compound	method	remark	closest Co separation at the energetically most favourable adsorption site [Å]	perpendicular height over the clean surface's highest atom, in the most favorable site [Å]	Bader charge at the preferred adsorption site [e]	unsigned Hirshfeld spin moment of the adatom in its ground-state adsorption site [μ_B]
isolated Ru adatom on Co(0001) whose top layer contains Bi at a fraction of 1/4	RPBE	the adatom is metastable, as it's lower once it enters or rearranges the surface; the added element's arrangement is assumed	2.43	0.63	-0.27	1.70